Simulation summary

## ordered Sc2Si0.5Ge1.5O7 (R-3m)
r2SCAN0 results
remark: doubtful: it includes the strain energy of another functional's geometry
energy of mixing from Sc2Si2O7 and Sc2Ge2O7 in the Fd-3m structure: 1.264 meV/atom